r²SCAN run on AcNbO4 (space group I4_1/a), neutral vacant oxygen site (Va_O), oxygen-rich environment finished: formation energy E_f = 6.34 eV
r²SCAN run on Ca2Ag3 (space group Cmce), neutral vacant calcium site (Va_Ca), calcium-rich environment finished: formation energy E_f = 1.66 eV
r²SCAN run on ZrPtCu4 (space group F-43m), neutral vacant copper site (Va_Cu), copper-rich environment finished: formation energy E_f = 0.98 eV
r²SCAN+U run on NiMnSc2O6 (space group P2_1/c), neutral vacant oxygen site (Va_O), oxygen-rich environment finished: formation energy E_f = 4.13 eV
r²SCAN run on FeAl5 (space group I4/mcm), neutral vacant iron site (Va_Fe), iron-rich environment finished: formation energy E_f = 1.82 eV
r²SCAN run on ScTi2N2 (space group Immm), neutral vacant nitrogen site (Va_N), nitrogen-rich environment finished: formation energy E_f = 4.63 eV
r²SCAN+rVV10 run on Ag2PbSeS2 (space group Cmc2_1), neutral vacant silver site (Va_Ag), silver-rich environment finished: formation energy E_f = 0.63 eV
r²SCAN run on SrCaS2 (space group P4/mmm), neutral vacant sulfur site (Va_S), sulfur-rich environment finished: formation energy E_f = 5.30 eV
r²SCAN run on Cu2CdSiSe4 (space group Pmn2_1), neutral vacant copper site (Va_Cu), copper-rich environment finished: formation energy E_f = 0.11 eV
r²SCAN+rVV10 run on PtSnS (space group P2_13), neutral vacant tin site (Va_Sn), tin-rich environment finished: formation energy E_f = 4.65 eV
r²SCAN+rVV10 run on Ag2CdSnTeSe3 (space group Cm), neutral vacant silver site (Va_Ag), silver-rich environment finished: formation energy E_f = 0.25 eV
r²SCAN run on Ba4In2Te2S5 (space group P4/mbm), neutral vacant sulfur site (Va_S), sulfur-rich environment finished: formation energy E_f = 2.53 eV
r²SCAN run on Sc4RhIn3 (space group P4/mmm), neutral vacant scandium site (Va_Sc), scandium-rich environment finished: formation energy E_f = 1.57 eV
r²SCAN run on Ti3TaN2 (space group Cmcm), neutral vacant nitrogen site (Va_N), nitrogen-rich environment finished: formation energy E_f = 3.88 eV
r²SCAN run on BaAg2Sn2 (space group I4/mmm), neutral vacant barium site (Va_Ba), barium-rich environment finished: formation energy E_f = 3.96 eV
r²SCAN run on MgAl2GeN4 (space group Pmn2_1), neutral vacant nitrogen site (Va_N), nitrogen-rich environment finished: formation energy E_f = 4.83 eV
r²SCAN run on SrPbGeO4 (space group P2_12_12_1), neutral vacant oxygen site (Va_O), oxygen-rich environment finished: formation energy E_f = 3.83 eV
r²SCAN run on wolframite-type ScTaO4 (space group P2/c), neutral vacant oxygen site (Va_O), oxygen-rich environment finished: formation energy E_f = 6.57 eV
r²SCAN+rVV10 run on CdI2-type GeTe2, neutral vacant tellurium site (Va_Te), tellurium-rich environment finished: formation energy E_f = 0.16 eV
r²SCAN run on K2AsH (space group Cmcm), neutral vacant potassium site (Va_K), potassium-rich environment finished: formation energy E_f = 2.10 eV
GGA-PBEsol run on chalcopyrite CuGaTe2 (space group I-42d), neutral vacant copper site (Va_Cu), copper-rich environment finished: formation energy E_f = 0.07 eV
r²SCAN+rVV10 run on Ga2SiTe (space group P-3m1), neutral Te vacancy, Te-rich finished: formation energy E_f = 2.61 eV
r²SCAN run on Sc5ZrN4 (space group C2/m), neutral vacant nitrogen site (Va_N), nitrogen-rich environment finished: formation energy E_f = 4.41 eV
r²SCAN+rVV10 run on CdAlSbTe (space group R3m), neutral vacant tellurium site (Va_Te), tellurium-rich environment finished: formation energy E_f = 2.53 eV
r²SCAN+rVV10 run on CaPb3Te4 (space group Cmmm), neutral vacant lead site (Va_Pb), lead-rich environment finished: formation energy E_f = 2.25 eV
r²SCAN run on Sc3InN2 (space group P6_3/mmc), neutral vacant indium site (Va_In), indium-rich environment finished: formation energy E_f = 2.22 eV
GGA-PBEsol run on ZrCu4Ag (space group F-43m), neutral vacant copper site (Va_Cu), copper-rich environment finished: formation energy E_f = 1.27 eV
r²SCAN run on hexagonal GdInO3, neutral vacant gadolinium site (Va_Gd), gadolinium-rich environment finished: formation energy E_f = 13.99 eV
HSE06 run on ThGeO4 (space group I41/amd), neutral O vacancy, O-rich finished: formation energy E_f = 4.09 eV
r²SCAN run on Cd3TeO6 (space group P2_1/c), neutral vacant cadmium site (Va_Cd), cadmium-rich environment finished: formation energy E_f = 5.72 eV
r²SCAN run on Sc2GeO5 (space group C2/c), neutral vacant oxygen site (Va_O), oxygen-rich environment finished: formation energy E_f = 4.20 eV
r²SCAN run on Rb2PdSe2 (space group Immm), neutral vacant selenium site (Va_Se), selenium-rich environment finished: formation energy E_f = 2.77 eV